Computed values

- SnSi4CGe4 (I-4m2), neutral Sn interstitial, 50-atom cell, from the pure elements: BLYP (remark: doubtful: it includes the strain energy of another functional's geometry) formation energy 5.3 eV
- Nb2MoNi (110) surface (P4/mmm), film thickness 9.1 Å: DFT (r2SCAN) computed band gap 0.0 eV
- ZrNb2CN2 (P-3m1), substitutional tantalum impurity at the zirconium site, 1 of 4 replaced: HSE03+SOC density of states within about 0.4 eV of the Fermi level 0.341 states/eV per atom
- ordered Ga2.5Al0.5NAs2 (Cm), substitutional carbon impurity at the nitrogen site (site 1 of 2), 1 of 6 replaced: N12 (remark: doubtful: it includes the strain energy of another functional's geometry) substitution energy 1.5 eV
- AuCoF6, substitutional nickel impurity at the cobalt site in a sheet, 1 of 4 replaced: vdW-DF-cx electron affinity 7.7 eV
- lutetium monosilicate (P21/c), substitutional niobium impurity at the lutetium site (site 2 of 2), 1 of 8 replaced: mBEEF net spin moment of the cell 1.999 μB, largest spin moment on one atom 1.500 μB
- beta-plumbic oxide, substitutional platinum impurity at the lead site, 1 of 8 replaced: r2SCAN+rVV10 substitution energy 1.3 eV
- RuRh3 (10-10) surface (P63/mmc), film thickness 9.3 Å: r2SCAN+rVV10 work function 5.1 eV